Computed values

Crystal	Symmetry	Method	Remark	Excess enthalpy over a mechanical mixture of R-3m Y2In2AlN5 and R-3m Y2In2GaN5 [meV atom⁻¹]
Y4In4AlGaN10	P2/m	vdW-DF-cx	doubtful: it includes the strain energy of another functional's geometry	-0.288